DFT results

We ran optB86b-vdW on Zn8Se2Te3S3 [Pm] and found that its reciprocal of the direction-averaged inverse hole effective mass is 0.225 mₑ.

We ran LDA on an isolated sheet of ordered InTe0.25Se0.25S0.5 [Cm] (2-layer slab) and found that its computed bandgap energy is 0.9 eV.

We ran PBEsol on CdCoSn2O6 [R3] and found that its theoretical density is 6.982 g/cm3, its mean nearest-neighbor separation is 2.062 angstrom, its a-axis lattice constant is 5.398 angstrom, its lattice parameter c is 14.27 angstrom, its Co–neighbour distance averaged over the 6 closest atoms is 2.130 angstrom and its Cd–neighbour distance averaged over the 6 closest atoms is 2.326 angstrom.

When the 2H-LiNbS2 (11-20) surface (film thickness 5.0 Å) is calculated with LDA, the electron work function is 4.5 eV.

We ran PBE on MgSiO3 [Imm2] and found that its a-axis lattice constant is 2.827 angstrom, its unit cell dimension b is 10.65 angstrom and its lattice parameter c is 5.886 angstrom.

We ran PBE on the Ta2CAl (11-20) surface [R-3m] (film thickness 9.2 Å) and found that its DOS within ~0.2 eV of EF is 0.549 states/eV per atom.

When ordered AgInSe1.5S0.5 [C2] is calculated with PBE, the theoretical density is 5.306 g/cm3, the mean nearest-neighbor separation is 2.575 angstrom, the a-axis lattice constant is 13.35 angstrom, the unit cell dimension b is 6.149 angstrom, the lattice parameter c is 6.099 angstrom and the lattice parameter β (conventional cell) is 116.7 deg.

When the NbW2 (001) surface [I4/mmm] (film thickness 4.8 Å) is calculated with PBEsol (remark: doubtful: it includes the strain energy of another functional's geometry), the surface energy σ is 4.5 J m-2.

We ran r2SCAN on LiIn [Pm-3m] and found that its formation energy from the elements is -0.4 eV/atom.

We ran LDA+SOC on the Cu3Au-type ScPt3 (111) surface (film thickness 4.6 Å) and found that its DOS within ~0.2 eV of EF is 0.994 states/eV per atom.

We ran r2SCAN on ordered W0.75Mo0.25S0.25Se1.75 [P3m1] and found that its computed width of the largest electronic gap close to EF is 0.876 eV and its computed ε(lowest unoccupied) − ε(highest occupied) is 0.876 eV.

When MgInAlO4 [R3m] is calculated with HSE06@PBE, the computed width of the largest electronic gap close to EF is 4.043 eV and the computed ε(lowest unoccupied) − ε(highest occupied) is 4.043 eV.

We ran PBE on the HfSiTe (100) surface [P4/nmm] (film thickness 7.3 Å) (remark: doubtful) and found that its DOS within ~0.2 eV of EF is 0.405 states/eV per atom.

When neutral antisite Al on the Y sublattice (AlY) in InYAl2N4 [P-42m] (32 atoms per supercell) is calculated with PBE, the average nearest-neighbor outward relaxation at the defect site is -0.249 angstrom and the largest displacement magnitude among host-lattice atoms is 0.250 angstrom.

We ran PBEsol on the CaCl2 (110) surface [Fm-3m] (film thickness 7.0 Å) and found that its mean nearest-neighbor separation is 2.790 angstrom, its film thickness measured between the outermost atomic centers is 4.793 angstrom and its shortest interatomic distance is 2.713 angstrom.

We ran vdW-DF-cx on Ge2SSe [P21/m] and found that its mean atomic volume is 22 Å³ per atom.